Hf$_{2}$TiN$_{2}$O$_{3}$ (Amm2), neutral Hf vacancy (V$_\text{Hf}$) (site 2 of 3), supercell of 48 atoms by PBEsol (remark: doubtful: the moment doesn't fit the electron count, so bands are partly filled on this k-mesh) -> net μ$_{spin}$ per cell 1.888 μB, maximum atom-resolved spin moment 0.314 μB